Computed values

DFT-LDA run on ZrTiSi2 in No. 26, (010) facet, 10.3 Å film finished: mean density of states in a window of roughly ±0.2 eV centred on EF = 0.712 states/eV per atom
DFT-LDA run on tetragonal tungsten disilicide in No. 139, (101) facet, 6.0 Å film finished: mean density of states in a window of roughly ±0.2 eV centred on EF = 0.662 states/eV per atom
DFT-LDA run on Mo3Ru3Co in R3m, (11-20) surface, 6.7 Å film finished: mean density of states in a window of roughly ±0.2 eV centred on EF = 1.214 states/eV per atom, spin polarisation near the Fermi level = -5.08 %, largest atomic spin magnetic moment = 0.736 Bohr magnetons
GGA-PBE run on SrAu2 in No. 191, (11-20) facet, 12.0 Å film finished: mean density of states in a window of roughly ±0.2 eV centred on EF = 0.289 states/eV per atom
GGA-PBEsol run on Nb2WMo in Cmm2, (010) surface, 6.9 Å film finished: mean density of states in a window of roughly ±0.2 eV centred on EF = 1.111 states/eV per atom
DFT-LDA run on TiGaSb in No. 43 finished: mean density of states in a window of roughly ±0.2 eV centred on EF = 0.377 states/eV per atom
GGA-PBE run on NiCu5 in P2/m finished: mean density of states in a window of roughly ±0.2 eV centred on EF = 0.436 states/eV per atom
GGA-PBE run on BaMnGe in No. 129, (100) facet, 3.9 Å film (remark: doubtful: this method may have relaxed the cell to another structure than the given one) finished: mean density of states in a window of roughly ±0.2 eV centred on EF = 0.925 states/eV per atom, spin polarisation near the Fermi level = -14.88 %, largest atomic spin magnetic moment = 3.036 Bohr magnetons
GGA-PBE run on CaBe2Ge2-type LaNi2As2, (100) facet, 6.3 Å film finished: mean density of states in a window of roughly ±0.2 eV centred on EF = 0.623 states/eV per atom
r²SCAN run on PdTe2 in P-3m1, (11-20) surface, 8.1 Å film (remark: doubtful) finished: mean density of states in a window of roughly ±0.2 eV centred on EF = 0.518 states/eV per atom
DFT-LDA run on Ti2O3 in R-3c, (0001) surface, 9.2 Å film finished: mean density of states in a window of roughly ±0.2 eV centred on EF = 0.972 states/eV per atom
AM05 run on TaC, (11-20) film, about 8 Å thick, with W for the outermost Ta finished: mean density of states in a window of roughly ±0.2 eV centred on EF = 0.576 states/eV per atom
DFT-LDA run on TiSi (titanium monosilicide), (010) thin film, about 10 Å thick, with Zr for the outermost Ti finished: mean density of states in a window of roughly ±0.2 eV centred on EF = 0.683 states/eV per atom
r²SCAN run on Ru2CoNi in No. 47, (110) facet, 8.4 Å film finished: mean density of states in a window of roughly ±0.2 eV centred on EF = 1.124 states/eV per atom, spin polarisation near the Fermi level = -4.11 %, largest atomic spin magnetic moment = 1.868 Bohr magnetons
RPBE run on Ti2Mo2CN in No. 119, (100) facet, 8.5 Å film finished: mean density of states in a window of roughly ±0.2 eV centred on EF = 0.747 states/eV per atom
r²SCAN run on NiSi (nickel monosilicide) in No. 59, (100) facet, 4.4 Å film finished: mean density of states in a window of roughly ±0.2 eV centred on EF = 0.317 states/eV per atom